First-principles data

r²SCAN+rVV10 predicts that CsAmTe2 (R-3m) has a volume-normalized absorption cross section of a small nanosphere in water (400–700 nm) of 7.4 μm²/μm³ and a volume-normalized absorption cross section of a small nanosphere in water (700–1350 nm) of 3.5 μm²/μm³.